DFT results

Within RPBE on r2SCAN+rVV10 geometries, one Ag atom on free-standing monolayer 1T-HfSe2 with one Se vacancy in the upper face (remark: not checked against measurements) is found to have a ΔE‡ for downward passage through the sheet, relative to the landing site on the upper face of 2.53 eV and a through-layer migration barrier for an atom landing on the lower face, relative to its landing site of 0.88 eV.
Within r2SCAN on r2SCAN+rVV10 geometries, a Pca2_1 Hf$_{0.5}$Zr$_{0.5}$O$_2$ (001) slab in vacuum (6 cation layers) (polar axis c, Hf and Zr in alternate planes, 1×2 cell, with 2 × (OH⁻ added on the positive face and H⁺ added on the negative face), doped with 1 Ge for Hf per 53 Å² cell, dopants in the outermost cation layer at the polarization's negative face) (remark: not checked against measurements; includes a lasting rearrangement of the host) is found to have a Ge dissolution energy from rutile-phase GeO$_2$, with monoclinic HfO$_2$ as by-product of -0.599 eV per Ge.
Within ωB97M-V//ωB97X-D3(BJ), gaseous MoH(CO)2⁻ (anion of: dicarbonylhydridomolybdenum) (remark: a ground state's spin is unsure) is found to have a multiplicity of the most stable spin state of 3.
Within HSE06 on r2SCAN geometries, an O atom (neighbours Zn at 1.96 Å (which has 4 O), Ga at 1.97 Å (4 O), Zn at 2.12 Å (3 O), In at 2.32 Å (4 O); 3.11 Å from the defect) at an O vacancy (charge +1; the missing O was bonded to 1 In and 3 Zn; nearest metals In at 1.9 Å, Zn at 2.3 Å, Zn at 2.3 Å, Zn at 2.5 Å and Ga at 3.8 Å) in amorphous InGaZnO4 of low density (5.24 g/cm³) (remark: a learned potential made the glass; this form is never the stable one in HSE06) is found to have an integrated s spin density within the atom's PAW sphere of 0.014 electrons and a p-orbital spin population in the atom's PAW sphere of 0.080 electrons.
the gas-phase reaction TiCp2HMe → TiCp2 + CH4 was studied in PBE0-D3(BJ) (remark: not checked against measurements), where its enthalpy of reaction at 298 K equals -16.6 kJ mol⁻¹ and its molar reaction entropy Δ_rS_m at 298 K and 1 bar equals 156 J/(mol K).
Within r2SCAN-D4//PBE0-D3(BJ), the gas-phase reaction WCp2H2 + NH3 → WCp2H(NH2) + H2 (remark: not checked against measurements) is found to have an enthalpy of reaction at 298 K of 59.3 kJ mol⁻¹.
Within rev-vdW-DF2, bond scission in MoO$_2$Cl$_2$* yielding MoOCl$_2$* + O* on hexagonal MoSi$_2$(10$\bar{1}$1) terminated by Si atoms (remark: this method missed its lab check; the barrier may be too low, as DFT didn't follow the whole path) is found to have a forward activation barrier from the adsorbed reactant of 1.09 eV and an E$_{TS}$ relative to the gas-phase reactant of -2.22 eV.
an anatase cell of 8 TiO$_2$ units with 3 of its titanium atoms replaced by germanium (single quasirandom supercell with P2 symmetry at zero stress, a ≤ b along the ideal anatase axes) was studied in PBEsol (remark: the same calculation in r2SCAN+rVV10 missed its lab check), where its polar soft-mode frequency ω$_{SM}$ along a equals 192 cm⁻¹, its soft TO mode frequency for E ∥ b equals 192 cm⁻¹, its c-axis soft-mode frequency equals 308 cm⁻¹, its soft-mode dielectric strength normalised to the sum over all polar phonons (E ∥ a) equals 0.13, its soft-mode fraction of the ionic dielectric constant along b equals 0.13 and its proportion of the ionic dielectric response along c arising from the soft phonon equals 0.14.